amorphous SiO$_{2}$ with 4.1 OH per 100 Å² of surface, reaction [C2H3O2]* + MoF6 → F* + [C2H3O2]MoF5 at a full inhibitor layer of acetic acid (bound by AcOH + OH* → C2H3O2* + H2O; 3.4 per nm²), cell footprint 1.45 nm², gas pressure set to 10 Pa | transition-state theory on HSE06-D3(BJ)//r²SCAN+rVV10 (remark: not checked against measurements; an unconfirmed saddle; one patch of a glass that a learned potential made; the separated products may be too high; the slab has a lower form; with estimated vibrations) | base-10 logarithm of the per-site net rate in s⁻¹ at 250 °C, assuming no competing reactions -13.3 | base-10 logarithm of the per-site net rate in s⁻¹ at 400 °C, assuming no competing reactions -10.7 | base-10 logarithm of the per-site net rate in s⁻¹ at 550 °C, assuming no competing reactions -9.0
TiN(100) (clean surface), reaction [C2H3O2]* + Mo(PhEt)2 → [C2H3O2]Mo(PhEt)* + PhEt (Mo(PhEt)2 = bis(ethylbenzene)molybdenum) at a full inhibitor layer of acetic acid (bound by AcOH → C2H3O2* + ½ H2; 5.6 per nm²), less one molecule per cell,, cell footprint 1.78 nm², gas pressure set to 10 Pa | transition-state theory on r²SCAN+rVV10 (remark: not checked against measurements; from a constrained structure, not a true saddle; with estimated vibrations) | base-10 logarithm of the per-site net rate in s⁻¹ at 150 °C, assuming no competing reactions -29.6 | base-10 logarithm of the per-site net rate in s⁻¹ at 250 °C, assuming no competing reactions -24.3 | base-10 logarithm of the per-site net rate in s⁻¹ at 350 °C, assuming no competing reactions -20.7
amorphous HfO$_{2}$ with 6.7 OH per 100 Å² of surface, reaction O-H* + Hf(NMe2)4 → O-Hf(NMe2)3* + HNMe2 (Hf(NMe2)4 = tetrakis(dimethylamido)hafnium) at a full inhibitor layer of butanethiol (bound by BuSH + OH* → C4H9S* + H2O; 3.3 per nm²), less one molecule per cell,, cell footprint 1.19 nm², gas pressure set to 10 Pa | transition-state theory on r²SCAN+rVV10 (remark: not checked against measurements; an unconfirmed saddle; one patch of a glass that a learned potential made; the separated products may be too high; with estimated vibrations) | base-10 logarithm of the per-site net rate in s⁻¹ at 150 °C, assuming no competing reactions 4.1 | base-10 logarithm of the per-site net rate in s⁻¹ at 250 °C, assuming no competing reactions 3.9 | base-10 logarithm of the per-site net rate in s⁻¹ at 350 °C, assuming no competing reactions 2.6
amorphous Si$_{3}$N$_{4}$, surface groups: 4.3 NH$_{2}$/nm² + 4.3 NH/nm², reaction N-H* + Hf(OiPr)4 → N-Hf(OiPr)3* + iPrOH (Hf(OiPr)4 = tetraisopropoxohafnium) at a full inhibitor layer of acetic acid (bound by AcOH + NH2* → C2H3O2* + NH3; 4.3 per nm²), less one molecule per cell,, cell footprint 1.16 nm², gas pressure set to 10 Pa | transition-state theory on rev-vdW-DF2//r²SCAN+rVV10 (remark: not checked against measurements; crowded by its periodic images; its edge-sharing tetrahedra may be unusually reactive; one patch of a glass that a learned potential made; the slab has a lower form; with estimated vibrations) | base-10 logarithm of the per-site net rate in s⁻¹ at 150 °C, assuming no competing reactions -7.0 | base-10 logarithm of the per-site net rate in s⁻¹ at 250 °C, assuming no competing reactions -6.9 | base-10 logarithm of the per-site net rate in s⁻¹ at 350 °C, assuming no competing reactions -6.8
amorphous Al$_{2}$O$_{3}$ with 7.2 OH per 100 Å² of surface, reaction WF6 → WF5* + F* at a full inhibitor layer of acetic acid (bound by AcOH + OH* → C2H3O2* + H2O; 5.4 per nm²), cell footprint 1.11 nm², gas pressure set to 10 Pa | transition-state theory on optB88-vdW//r²SCAN+rVV10 (remark: not checked against measurements; from a constrained structure, not a true saddle; one patch of a glass that a learned potential made; other bonds change too; the product can fall back, so it assumes a further step that takes 1 s; the reference layer relaxed to a lower form; the slab has a lower form; with estimated vibrations) | base-10 logarithm of the per-site net rate in s⁻¹ at 250 °C, assuming no competing reactions -15.8 | base-10 logarithm of the per-site net rate in s⁻¹ at 400 °C, assuming no competing reactions -15.2 | base-10 logarithm of the per-site net rate in s⁻¹ at 550 °C, assuming no competing reactions -14.8
clean W(110) surface, reaction SiMe3(NMe2) → C5H14NSi* + H* (by C-H scission; SiMe3(NMe2) = (dimethylamino)trimethylsilane), cell footprint 1.13 nm², gas pressure set to 10 Pa | transition-state theory on rev-vdW-DF2//r²SCAN+rVV10 (remark: this method missed its lab check on sticking probabilities; assumes that the H is carried off) | base-10 logarithm of the per-site net rate in s⁻¹ at 150 °C, assuming no competing reactions 4.4 | base-10 logarithm of the per-site net rate in s⁻¹ at 250 °C, assuming no competing reactions 4.3 | base-10 logarithm of the per-site net rate in s⁻¹ at 350 °C, assuming no competing reactions 3.8 | base-10 logarithm of the per-site net rate in s⁻¹ at 450 °C, assuming no competing reactions 3.1
clean Ru(0001) surface, reaction Hf(NMe2)4 → C8H23HfN4* + H* (by C-H scission; Hf(NMe2)4 = tetrakis(dimethylamido)hafnium) at a full inhibitor layer of 1-hexyne (bound by BuCCH → C6H9* + ½ H2; 6.3 per nm²), less one molecule per cell,, cell footprint 1.57 nm², gas pressure set to 10 Pa | transition-state theory on optB88-vdW//r²SCAN+rVV10 (remark: not checked against measurements; from a constrained structure, not a true saddle; the final products' energy is unknown; with estimated vibrations) | base-10 logarithm of the per-site net rate in s⁻¹ at 150 °C, assuming no competing reactions -47.0 | base-10 logarithm of the per-site net rate in s⁻¹ at 250 °C, assuming no competing reactions -39.3 | base-10 logarithm of the per-site net rate in s⁻¹ at 350 °C, assuming no competing reactions -34.0
clean Mo(110) surface, reaction PhPO3H2 → C6H6O3P* + H* (by C-H scission; PhPO3H2 = phenylphosphonic acid), cell footprint 1.12 nm², gas pressure set to 10 Pa | transition-state theory on rev-vdW-DF2//r²SCAN+rVV10 (remark: this method missed its lab check on sticking probabilities; assumes that the H is carried off; with estimated vibrations) | base-10 logarithm of the per-site net rate in s⁻¹ at 150 °C, assuming no competing reactions 4.1 | base-10 logarithm of the per-site net rate in s⁻¹ at 250 °C, assuming no competing reactions 4.3 | base-10 logarithm of the per-site net rate in s⁻¹ at 350 °C, assuming no competing reactions 4.2 | base-10 logarithm of the per-site net rate in s⁻¹ at 450 °C, assuming no competing reactions 4.2